Simulation summary

Crystal & System & Method & Remark & Result \\
\hline
magnesium-doped wurtzite ZnO (50% of cation sites) with dopants filling consecutive basal planes in turn & relaxed lattice, Zn24Mg24O48 simulation cell, single ferroelectric domain & LDA & not checked against measurements & elastic modulus C11 214 GPa; elastic modulus C12 125 GPa; elastic modulus C13 110 GPa; elastic modulus C33 185 GPa; elastic modulus C44 45 GPa \\
(Mg, Zr)-codoped w-AlN with Mg on 8.33% and Zr on 8.33% of cation sites & (0001) film, equibiaxial strain -3%, one SQS realization (Al40Mg4Zr4N48), single polarization domain & LDA & not checked against measurements & elastic modulus C11 385 GPa; elastic modulus C12 181 GPa; elastic modulus C13 128 GPa; elastic modulus C33 373 GPa; elastic modulus C44 83 GPa \\
Lu-substituted wurtzite Al0.75Sc0.25N (4.17% cation-site substitution) & σ = 0, monodomain, single SQS configuration, Al34Sc12Lu2N48 & GGA-PBEsol & not checked against measurements & elastic modulus C11 300 GPa; elastic modulus C12 145 GPa; elastic modulus C13 128 GPa; elastic modulus C33 214 GPa; elastic modulus C44 96 GPa \\
Y-substituted wurtzite Al0.83Sc0.17N (12.5% cation-site substitution) & σ = 0, monodomain, single SQS configuration, Al34Sc8Y6N48 & HSE & not checked against measurements & elastic modulus C11 294 GPa; elastic modulus C12 146 GPa; elastic modulus C13 127 GPa; elastic modulus C33 228 GPa; elastic modulus C44 98 GPa \\
polar orthorhombic (Pca21) HfO2 with Tb on 12.5% of the cation sites and compensating vacancies on 3.12% of the O sites & stress-free, one quasi-random Hf28Tb4O62 cell, single domain, axis 1 the long one and 3 along the polarization as counted from fluorite & HSE & not checked against measurements & elastic modulus C11 321 GPa; elastic modulus C22 384 GPa; elastic modulus C33 387 GPa; elastic modulus C23 130 GPa; elastic modulus C13 102 GPa; elastic modulus C12 134 GPa \\
wurtzite AlN with Ga on 16.7% of the cation sites and Y on 16.7% of the cation sites & stress-free, one quasi-random Al32Ga8Y8N48 cell, single domain & LDA & not checked against measurements & elastic modulus C11 303 GPa; elastic modulus C12 142 GPa; elastic modulus C13 121 GPa; elastic modulus C33 284 GPa; elastic modulus C44 87 GPa \\
(Mg, Ti)-codoped w-AlN with Mg on 16.7% and Ti on 16.7% of cation sites & σ = 0, monodomain, single SQS configuration, Al32Mg8Ti8N48 & HSE & not checked against measurements & elastic modulus C11 333 GPa; elastic modulus C12 140 GPa; elastic modulus C13 121 GPa; elastic modulus C33 260 GPa; elastic modulus C44 104 GPa \\
wurtzite GaN with Gd on 16.7% of the cation sites & (0001) film at 0% biaxial strain, one quasi-random Ga40Gd8N48 cell, single domain & r2SCAN+rVV10 & not checked against measurements & elastic modulus C11 283 GPa; elastic modulus C12 132 GPa; elastic modulus C13 113 GPa; elastic modulus C33 289 GPa; elastic modulus C44 74 GPa \\
polar orthorhombic (Pca21) ZrO2 with Gd on 6.25% of the cation sites, Ce on 3.12% of the cation sites and compensating vacancies on 1.56% of the O sites & stress-free, one quasi-random Zr29Gd2CeO63 cell, single domain, axis 1 the long one and 3 along the polarization as counted from fluorite & GGA-PBEsol & not checked against measurements & elastic modulus C11 338 GPa; elastic modulus C22 361 GPa; elastic modulus C33 357 GPa; elastic modulus C23 125 GPa; elastic modulus C13 116 GPa; elastic modulus C12 141 GPa \\
polar o-ZrO2 co-doped on the cation sublattice with La (3.12%) and Nb (3.12%) & mechanically free, single Zr30LaNbO64 SQS, monodomain, long axis as 1, polarization as 3, sign of P taken from the fluorite reference & r2SCAN+rVV10 & not checked against measurements & elastic modulus C11 351 GPa; elastic modulus C22 378 GPa; elastic modulus C33 359 GPa; elastic modulus C23 125 GPa; elastic modulus C13 103 GPa; elastic modulus C12 138 GPa \\
polar o-ZrO2 with 6.25% of the cations replaced by Ge & (001)-oriented film, ε = +1% (biaxial), one Zr30Ge2O64 special quasirandom structure, monodomain, x1 along the long cell axis, x3 along P referenced to fluorite & GGA-PBEsol & not checked against measurements & elastic modulus C11 260 GPa; elastic modulus C22 350 GPa; elastic modulus C33 352 GPa; elastic modulus C23 124 GPa; elastic modulus C13 86 GPa; elastic modulus C12 95 GPa \\
polar orthorhombic (Pca21) ZrO2 with Sr on 3.12% of the cation sites and compensating vacancies on 1.56% of the O sites & (001) film at 0% biaxial strain, one quasi-random Zr31SrO63 cell, single domain, axis 1 the long one and 3 along the polarization as counted from fluorite & r²SCAN & not checked against measurements & elastic modulus C11 338 GPa; elastic modulus C22 363 GPa; elastic modulus C33 363 GPa; elastic modulus C23 120 GPa; elastic modulus C13 102 GPa; elastic modulus C12 130 GPa \\
Gd-substituted wurtzite AlN (33.3% cation-site substitution) & σ = 0, monodomain, single SQS configuration, Al32Gd16N48 & r²SCAN & not checked against measurements & elastic modulus C11 245 GPa; elastic modulus C12 124 GPa; elastic modulus C13 116 GPa; elastic modulus C33 237 GPa; elastic modulus C44 68 GPa \\
wurtzite Al0.67Sc0.33N with Ca on 2.08% of the cation sites and Ti on 2.08% of the cation sites & stress-free, one quasi-random Al30Sc16TiCaN48 cell, single domain & HSE & not checked against measurements & elastic modulus C11 304 GPa; elastic modulus C12 148 GPa; elastic modulus C13 133 GPa; elastic modulus C33 196 GPa; elastic modulus C44 103 GPa \\
polar o-Hf0.5Zr0.5O2 co-doped on the cation sublattice with Ge (6.25%) and Ti (6.25%) & mechanically free, single Hf14Zr14Ge2Ti2O64 SQS, monodomain, long axis as 1, polarization as 3, sign of P taken from the fluorite reference & GGA-PBEsol & not checked against measurements & elastic modulus C11 275 GPa; elastic modulus C22 363 GPa; elastic modulus C33 368 GPa; elastic modulus C23 124 GPa; elastic modulus C13 82 GPa; elastic modulus C12 106 GPa \\
(Ca, Ta)-codoped w-AlN with Ca on 25% and Ta on 12.5% of cation sites & σ = 0, monodomain, single SQS configuration, Al30Ca12Ta6N48 & GGA-PBEsol & not checked against measurements & elastic modulus C11 224 GPa; elastic modulus C12 112 GPa; elastic modulus C13 91 GPa; elastic modulus C33 128 GPa; elastic modulus C44 64 GPa \\